| formula | symmetry | system | method | result |
|---|---|---|---|---|
| cavoite (CaV3O7) | - | - | r2SCAN meta-GGA | mass per unit volume 3.54 g/cm³; energy relative to competing phases 10 meV/atom; cohesion energy 6.11 eV per atom |
| AlTi2V2N3 | P6_3/mmc | - | r2SCAN meta-GGA | ΔHf -1.4 eV per atom |
| Sc3Sn | P63/mmc | (10-13) surface | r2SCAN meta-GGA | surface formation energy 1.3 J/m² |
| Mg3Ni7As4 (001) | C2/m | spin polarization neglected | r2SCAN meta-GGA | surface formation energy 1.1 J/m² |